| compound | symmetry | system | theory | result |
|---|---|---|---|---|
| Al2 Ca1 Cd2 Mg1 | P-3m1 | lattice fixed to that of CaMgZn₂Al₂ | TM | DOS within ~0.2 eV of EF 0.346 states/eV per atom |
| Ga4Al4N5As3 | P3m1 | - | optPBE-vdW | DOS within ~0.4 eV of EF 0.185 states/eV per atom |